Computed values

- ordered W0.5Mo0.5S1.5Se0.5, isolated sheet, in-plane uniaxial ε = +1.6%, ⊥ shortest lattice translation, other dimensions kept constant: r²SCAN theoretical band gap 1.6 eV
- In3GaTe2Se2 (P3m1), -1.5% uniaxial strain along [1-100]: PBE+D3(BJ) theoretical band gap 0.3 eV
- MgCdZnO3 (P3m1), uniaxially strained by +1.5% along [0001]: GW (G0W0@PBE) theoretical band gap 1.1 eV
- ordered Mg0.375Zn0.625O (P3m1): GLLB-SC theoretical band gap 3.2 eV